{"formula": "α-cristobalite SiO2(101) slab with 4.9 single Si–OH groups per square nanometer of surface", "case": "reaction Y-O-H* + ZrCl4 → Y-O-ZrCl3* + HCl (next cycle's ligand exchange; following O-H* + YCp3 → O-Y(C5H5)2* + CpH and then O-Y(C5H5)2* + H2O → O-Y(C5H5)(OH)* + CpH and then O-Y(C5H5)(OH)* + H2O → O-Y(OH)2* + CpH; the grafted Y is bonded to three O and one OH of the surface), 1.63 nm² cell", "xc": "r2SCAN+rVV10", "remark": "not checked against measurements; a surface group had already gained or lost an atom, unlike in the equation; the starting fragment isn't quite the equation's", "reaction energy from separated reactants to separated products [eV]": -0.71, "overall reaction energy at the most favourable site found (isolated reactants → isolated products) [eV]": -0.83, "energy of the adsorbed products relative to the separated reactants, prior to desorption [eV]": -1.35, "gaseous product desorption energy [eV]": 0.64}
{"formula": "thermal atomic layer deposition of Rh on Rh(111) from Rh(CH2CHCH2)3 and H2O, with Rh(CH2CHCH2)3 dosed first", "case": "doses: 10 Pa for 2 s then 100 Pa for 10 s, with 5 s purges", "xc": "a mean-field microkinetic model on rev-vdW-DF2 (worse than guessing on published processes)", "remark": "this model missed its lab check; the precursor already loosens a ligand as it lands; the model has no sink for the precursor's carbon, so any that stays limits growth; self-limited growth", "net Rh atom uptake per ALD cycle at 300 °C [atoms/nm²]": 1.1, "net Rh atom uptake per ALD cycle at 400 °C [atoms/nm²]": 1.1}
{"formula": "Nb(110) surface carrying 1.1 adsorbed nitrogen atoms per nm², with no termination before adsorption", "case": "0.92 nm² cell", "xc": "r2SCAN+rVV10", "remark": "from a provisional projection", "back-bond strength as mean ICOHP before modification, Nb–Nb bonds that stay intact at surface Nb bonding to 1 added N [eV]": -2.07, "bond-averaged ICOHP for intact back bonds from surface Nb with 1 added N to neighboring Nb, after modification [eV]": -1.77}
{"formula": "gaseous InMe(NHtBu)", "case": "name: (tert-butylamido)(methyl)indium", "xc": "binary-encounter-Bethe (BEB) theory on G0W0 levels//ωB97X-D3(BJ)", "remark": "not checked against measurements", "total electron impact ionisation cross-section at 50 eV [Å²]": 21.7, "total electron impact ionisation cross-section at 70 eV [Å²]": 22.8, "total electron impact ionisation cross-section at 100 eV [Å²]": 22.1, "total electron impact ionisation cross-section at 200 eV [Å²]": 17.6, "total electron impact ionisation cross-section at 500 eV [Å²]": 10.4, "total electron impact ionisation cross-section at 1000 eV [Å²]": 6.34}
{"formula": "cubic HfN (hafnium(III) nitride)", "sg": "#225", "case": "interstitial argon atom, most stable site, Ar takes a site of N and pushes that atom out, Ar next to 4 N and 6 Hf, host N displaced off the lattice sites, Ar taken from Ar gas", "xc": "r2SCAN", "remark": "not checked against measurements; the small cell strains the interstitial, raising its energy", "solution energy without ZPE correction [eV]": 13.80, "E_sol (with ZPE) [eV]": 13.86}
{"formula": "breaking of the germanium–germanium bond in Ge(GeH3)3-GeH3 (a molecular model of germanium) by the OH⁻ anion with the N(CH3)4⁺ cation in water", "case": "3 further explicit waters, etchant at 1 mol/L, its parts already together, direct path with no adduct", "xc": "LC-ωPBE-D3(BJ)/SMD//B3LYP-D4", "remark": "this method missed its lab check; ωB97M-V's barriers for Ge and SiGe are far above those from measured etch rates", "overall free-energy barrier ΔG‡ (25 °C, largest climb from the reactants or any earlier minimum) [kJ mol⁻¹]": 118.0, "log10(k_Eyring/s⁻¹) per bond at 25 °C with 1 mol/L pre-associated etchant": -7.9}
{"formula": "monoclinic InGaZnO4 (indium gallium zinc oxide)", "sg": "#10", "case": "oxygen-site vacancy, Ga and Zn ordered in rows, charge +1, spin 1/2, on the O site with 3 In and 1 Zn at a mean 2.12 Å, about Cs symmetry, nucleus: O with 2 Ga at 1.90 Å and 1 Zn at 1.94 Å, 3.21 Å from the atom with the most spin", "xc": "r2SCAN on HSE06 geometries", "remark": "this charge is never the stable one; in a test radical the isotropic part was over 25% off the all-electron value", "a_iso(¹⁷O) [MHz]": -25.9, "¹⁷O anisotropic hfi parameter (A∥ − a)/2 [MHz]": -3.50}
{"formula": "reconstructed adsorbate-free β-Si3N4(0001)", "case": "one impact of a neutral 75 eV Ar atom, incident along the normal, aimed at a point 0.1 Å from the highest Si atom, on a line that passes 0.10 Å from Si 0.6 Å below the top and 1.66 Å from N at the top, slab at 0 K, depths below the host's highest atom, negative above it", "xc": "r2SCAN molecular dynamics", "remark": "one trajectory, not a mean", "total kinetic energy of the slab atoms after 254.3 fs [eV]": 8.16}